DFT results

1. Mn-Pd compound MnPd7 (Fm-3m), Cu_Pd (next to 12 Pd), 1 in 28: DFT (PBEsol) (remark: not the ground state) N(E) within ~0.4 eV of EF 1.206 states/eV per atom, spin polarization around the Fermi energy 0.10 %, largest on-site spin moment 4.089 Bohr magnetons
2. MgLa2GeO6 (R-3), W_La, 1 in 6: hybrid DFT (HSE06) calculated E_LUMO − E_HOMO 2.876 eV, total spin magnetic moment of the cell 3 Bohr magnetons, largest on-site spin moment 2.275 Bohr magnetons
3. rubidium copper gold chloride (Rb2CuAuCl6) (I4/mmm), (100) slab, 3.5 Å film: DFT (r2SCAN) electron affinity (EA) 5.19 eV
4. (110)-oriented NiAsO4 surface (I4_1md), 13.2 Å film: PBEsol+DMFT largest local d moment surviving at long times in the paramagnet 0.955 Bohr magnetons, maximum equal-time d-shell moment 1.426 Bohr magnetons
5. indium(III) telluride (In2Te3) (P1), freestanding sheet, 1 layer: HSE06+D3(BJ) valence band maximum below the vacuum level 5.54 eV
6. In3AlP3As (Pmm2), V_As[0], 32-atom cell: r²SCAN+D4 total spin magnetic moment of the cell 0.969 Bohr magnetons, largest on-site spin moment 0.061 Bohr magnetons
7. copper indium aluminum sulfide (Cu2InAlS4) (I-42m): hybrid DFT (HSE06) calculated band gap 1.79 eV
8. potassium tin telluride (K2Sn3Te5) (C2/m), (100) slab, 13.6 Å film: HISS (remark: doubtful: it includes the strain energy of another functional's geometry) surface energy γ 0.08 J/m2